Simulation summary

Formula; Symmetry; Case; Functional; Remark; Result
HfZrSn2Se8; -; free-standing 2D crystal, in-plane strain: +1.5%, biaxial; PBEsol; -; "mean distance to the nearest neighbour 2.689 Å; height between the outermost atoms 3.146 Å; shortest distance from Se to its first shell of neighbours 2.669 Å; longest distance from Se to its first shell of neighbours 2.794 Å"
Sn2Se3Te; -; sheet; PBE+D3(BJ); -; "mean distance to the nearest neighbour 2.771 Å; height between the outermost atoms 9.570 Å; lattice constant a 3.873 Å; mean distance from the Sn site to its 6 nearest neighbours 2.787 Å"
perovskite LaLuO3; -; ε = +3% along [001], all other strain components zero; PBEsol; -; "mean distance to the nearest neighbour 2.254 Å; shortest distance from Lu to its first shell of neighbours 2.219 Å; longest distance from Lu to its first shell of neighbours 2.234 Å"
InScAl2N4; R-3m; on the lattice of YScAl2N4; PBEsol; -; "mean distance to the nearest neighbour 2.154 Å; mean distance from the In site to its 6 nearest neighbours 2.309 Å"
WNbO4; Cmmm; on the lattice of WTiO4; PBE; -; "mean distance to the nearest neighbour 1.962 Å; mean distance from the Nb site to its 6 nearest neighbours 2.021 Å"
H; I4/mmm; +2.4% axial strain in the [001] direction; rev-vdW-DF2; doubtful; mean distance to the nearest neighbour 0.751 Å
YSc2InN4; I4/mmm; +4.5% shear strain between [110] and [001]; r²SCAN; -; "mean distance to the nearest neighbour 2.311 Å; shortest distance from In to its first shell of neighbours 2.307 Å; longest distance from In to its first shell of neighbours 2.337 Å"
AgLuS2; R-3m; on the lattice of KLuS2; PBEsol; -; "mean distance to the nearest neighbour 2.822 Å; mean distance from the Ag site to its 6 nearest neighbours 3.063 Å"
CuAu-I AlInAs2; -; ε = +1.6% along [110], all other strain components zero; PBEsol; -; "mean distance to the nearest neighbour 2.526 Å; shortest distance from In to its first shell of neighbours 2.631 Å; longest distance from In to its first shell of neighbours 2.631 Å"
GaAl2N3; Cmc21; using the InAl2N3 cell parameters; PBE; -; "mean distance to the nearest neighbour 1.977 Å; mean distance from the Ga site to its 4 nearest neighbours 2.044 Å"
GeSb2STe3; -; free-standing 2D crystal, uniaxially strained in-plane by -1.5%, normal to a shortest lattice vector; r²SCAN; -; "mean distance to the nearest neighbour 2.835 Å; height between the outermost atoms 10.98 Å; transverse strain in the plane 0.695 %"
Ga4P3Sb; Amm2; ε = +1.5% along [100], all other strain components zero; PBE; -; "mean distance to the nearest neighbour 2.429 Å; shortest distance from P to its first shell of neighbours 2.375 Å; longest distance from P to its first shell of neighbours 2.484 Å"
MgCd3SSe3; R3m; +3.6% shear, axes [1-100] and [11-20]; PBEsol; -; "mean distance to the nearest neighbour 2.568 Å; shortest distance from S to its first shell of neighbours 2.527 Å; longest distance from S to its first shell of neighbours 2.570 Å"
WSTe; R3m; +2.25% shear strain between [0001] and [1-100]; PBE+D3(BJ); -; "mean distance to the nearest neighbour 2.520 Å; shortest distance from Te to its first shell of neighbours 2.718 Å; longest distance from Te to its first shell of neighbours 2.723 Å"
YSc4N5; Immm; -3% (100) biaxial strain, out-of-plane dimension fixed; PBE; -; "mean distance to the nearest neighbour 2.224 Å; shortest distance from Sc to its first shell of neighbours 2.214 Å; longest distance from Sc to its first shell of neighbours 2.298 Å"
MnAl4; Im-3m; on the lattice of MnGa4; PBEsol; -; "mean distance to the nearest neighbour 2.387 Å; mean distance from the Al site to its 2 nearest neighbours 2.387 Å"
Al8P7As; Cm; +2% (010) biaxial strain, out-of-plane dimension fixed; PBEsol; -; "mean distance to the nearest neighbour 2.346 Å; shortest distance from Al to its first shell of neighbours 2.408 Å; longest distance from Al to its first shell of neighbours 2.670 Å"
CdMgS2; R3m; +1.5% biaxial strain in the (0001) plane, other dimensions held; PBE; -; "mean distance to the nearest neighbour 2.514 Å; shortest distance from Cd to its first shell of neighbours 2.575 Å; longest distance from Cd to its first shell of neighbours 2.586 Å"
PbSnSTe; R3m; -1.5% (0001) biaxial strain, out-of-plane dimension fixed; PBEsol; -; "mean distance to the nearest neighbour 2.945 Å; shortest distance from Sn to its first shell of neighbours 2.867 Å; longest distance from Sn to its first shell of neighbours 3.094 Å"
CdSnPAs; R3m; ε = -2.4% along [0001], all other strain components zero; PBEsol; -; "mean distance to the nearest neighbour 2.543 Å; shortest distance from P to its first shell of neighbours 2.565 Å; longest distance from P to its first shell of neighbours 2.632 Å"
Hf2Te3S3; -; free-standing 2D crystal, in-plane strain: +3%, biaxial; PBEsol; -; "mean distance to the nearest neighbour 2.537 Å; height between the outermost atoms 6.317 Å; shortest distance from S to its first shell of neighbours 2.091 Å; longest distance from S to its first shell of neighbours 2.567 Å"
TaWS2Se2; -; free-standing 2D crystal; PBEsol; -; "mean distance to the nearest neighbour 2.456 Å; height between the outermost atoms 3.235 Å; lattice constant a 3.295 Å; lattice constant b 5.721 Å; mean distance from the Ta site to its 6 nearest neighbours 2.506 Å"
SnAs2S2Te2; I-4m2; using the SnIn2S2Te2 cell parameters; PBE; -; "mean distance to the nearest neighbour 2.692 Å; mean distance from the As site to its first shell of neighbours 2.869 Å"
CaCu5-type LaCo5; -; +1.5% (0001) biaxial strain, out-of-plane dimension fixed; PBE; -; "mean distance to the nearest neighbour 2.549 Å; shortest distance from Co to its first shell of neighbours 2.468 Å; longest distance from Co to its first shell of neighbours 2.556 Å"
NbSe2; R3m; using the NbS2 cell parameters; PBE+D3(BJ); -; "mean distance to the nearest neighbour 2.551 Å; mean distance from the Se site to its 3 nearest neighbours 2.553 Å"
Sb2Se3; -; free-standing 2D crystal, in-plane strain: +2%, biaxial; PBE; -; "mean distance to the nearest neighbour 2.698 Å; height between the outermost atoms 5.687 Å; shortest distance from Sb to its first shell of neighbours 2.599 Å; longest distance from Sb to its first shell of neighbours 3.157 Å"
Ge3Si; P63mc; -2.4% (0001) biaxial strain, out-of-plane dimension fixed; PBEsol; -; "mean distance to the nearest neighbour 2.381 Å; shortest distance from Si to its first shell of neighbours 2.375 Å; longest distance from Si to its first shell of neighbours 2.378 Å"
Ca2SnSb; Amm2; +2.4% (010) biaxial strain, out-of-plane dimension fixed; PBEsol; -; "mean distance to the nearest neighbour 3.148 Å; shortest distance from Ca to its first shell of neighbours 3.234 Å; longest distance from Ca to its first shell of neighbours 3.290 Å"
Li2GaAlO4; C2/m; +3% (010) biaxial strain, out-of-plane dimension fixed; PBEsol; -; "mean distance to the nearest neighbour 2.007 Å; shortest distance from Li to its first shell of neighbours 2.145 Å; longest distance from Li to its first shell of neighbours 2.272 Å"
WGeSi; I4mm; +2% (001) biaxial strain, out-of-plane dimension fixed; PBE; -; "mean distance to the nearest neighbour 2.653 Å; shortest distance from Ge to its first shell of neighbours 2.639 Å; longest distance from Ge to its first shell of neighbours 2.755 Å"
Ta2NbSi6; C222; using the Ta2NbGe6 cell parameters; PBEsol; -; "mean distance to the nearest neighbour 2.643 Å; mean distance from the Si site to its 10 nearest neighbours 2.774 Å"
Cd2ZnBr6; P-3m1; using the Cd2ZnCl6 cell parameters; PBE+D3(BJ); -; "mean distance to the nearest neighbour 2.679 Å; mean distance from the Br site to its 3 nearest neighbours 2.679 Å"